Calculated properties

| Formula | Space group | Case | Theory | Remark | Result |
|---|---|---|---|---|---|
| triclinic C7H8N2O2 | P-1, No. 2 | - | HSE06+D3(BJ) | doubtful | direction-averaged hole mass mh (harmonic mean) 3.090 m_0 |
| MgCu2O3 | Pmmn | +1% uniaxial strain along [100] | r²SCAN | doubtful: the average over energy may be far from the value at the Fermi level itself, and can even change the other way | density of states N(E) averaged over approximately EF ± 0.4 eV 0.353 states/eV per atom |
| PbGeSO6 | P312 | - | HSE | - | average volume per atom 12 Å³/atom |
| rhombohedral IrCo2Ni2Al5 | R3m, No. 160 | - | HSEsol | - | computed bandgap energy 0.0 eV |
| CsCl-type SrTe | Pm-3m | at 3 GPa | TPSS | - | average volume per atom 32 Å³/atom |
| MgNbFeAl | F-43m | - | r²SCAN | doubtful | direction-averaged hole mass mh (harmonic mean) 0.819 m_0 |
| tetragonal EuSi2 | I41/amd, No. 141 | - | HISS | - | density of states N(E) averaged over approximately EF ± 0.2 eV 0.211 states/eV per atom; electron spin polarization in an energy window around EF 2.65 %; largest local spin magnetic moment μ_spin 6.849 μB |
| tetragonal MnPtGa2 | P4/mmm, No. 123 | - | MS-B86bl | not the ground state; doubtful: it includes the strain energy of another functional's geometry | ΔEf -0.4 eV/atom |